DFT results

Q: What does r2SCAN+rVV10 give for a freestanding GaN thin film with (10$\bar{1}$0) orientation and 6 cation layers derived from the wurtzite structure (P63mc) (1 Al_Ga in a bare 2×1 cell of 33 Å², dopants in the first cation layer) (remark: this method missed its lab check)?
A: The solute segregation energy E$_{segr}$ from the film's mid-thickness (negative for favourable segregation) is -0.105 eV per Al.

Task: estimate the r2SCAN on r2SCAN+rVV10 geometries result for a free-standing (101) film of 6 cation layers cut from tetragonal (P42/nmc) ZrO2 (indexed on a 3.6 × 3.6 × 5.2 Å cell, 1×2 cell, bare, doped with 2 Al for Zr and 1 O vacancy per 91 Å² cell, dopants in the outermost cation layer) (remark: the same calculation in r2SCAN+rVV10 missed its lab check).
Answer: solute segregation energy E$_{segr}$ from the film's mid-thickness (negative for favourable segregation) -0.445 eV per Al

Q: What does LDA on r2SCAN+rVV10 geometries give for a free-standing (101) film of 6 cation layers cut from anatase (I41/amd) TiO2 (2×1 cell, bare, doped with 2 Al for Ti and 1 O vacancy per 39 Å² cell, dopants in the outermost cation layer) (remark: the same calculation in r2SCAN+rVV10 missed its lab check)?
A: The solute segregation energy E$_{segr}$ from the film's mid-thickness (negative for favourable segregation) is -0.153 eV per Al.

Task: estimate the PBEsol on r2SCAN+rVV10 geometries result for a vacuum-separated HfO$_2$ (010) slab containing 6 cation planes and constructed from the non-centrosymmetric orthorhombic structure (space group Pca2_1) (polar axis c, 2×1 cell, bare, doped with 2 Al for Hf and 1 O vacancy per 53 Å² cell, dopants in the outermost cation layer at the face with the higher vacuum level before doping) (remark: the same calculation in r2SCAN+rVV10 missed its lab check; the doped film is only metastable with the dopants in the middle).
Answer: solute segregation energy E$_{segr}$ from the film's mid-thickness (negative for favourable segregation) -0.391 eV per Al